Computed values

TiI4 adsorbed on hydroxylated monoclinic HfO2(-111), with 2.3 terminal OH and 2.3 bridging OH per nm², coverage 0.76 per nm², intact / r2SCAN+rVV10 (remark: a bond of the surface opens) / closest bonding distance of adsorbate I to surface Hf: 3.05 angstrom / closest bonding distance of adsorbate Ti to surface O: 1.74 angstrom / largest I-Ti bond length change upon adsorption: 0.290 angstrom